Task: estimate the GAM result for a neutral missing arsenic atom (v_As) (next to 4 Ga and 2 In) in As2 Ga3 In4 Sb5 (space group P1) (vs. pure elements, 28 atoms/cell) (remark: doubtful: it includes the strain energy of another functional's geometry).
Answer: formation energy -0.20 eV

Task: estimate the GGA-PBEsol result for a neutral missing tellurium atom (v_Te) (site 6 of 6) in Cd2 Hg1 Te6 Zn3 (space group Pm) (vs. pure elements, 24 atoms/cell).
Answer: formation energy 1.87 eV

Q: What does PET-OMat-S (machine-learned potential) give for a neutral missing aluminum atom (v_Al) in Al2 Sc1 (space group Cmmm) (Al-rich case, periodic cell with 72 atoms)?
A: The formation energy is 1.57 eV.

Q: What does GGA-PBEsol give for neutral interstitial oxygen (O_i) in Cd1 F6 Rh1 (space group R-3) (vs. pure elements, 32 atoms/cell)?
A: The formation energy is 1.54 eV.